Computed values

GGA-PBEsol predicts that orthorhombic Ba3Mg6Cu2AgIn3 in Fmm2 (remark: doubtful: the cell and its end members may not have kept one structure) has a ΔH_mix relative to BaMg2AgIn (I4mm) and BaMg2CuIn (I4mm) of -3.160 meV/atom.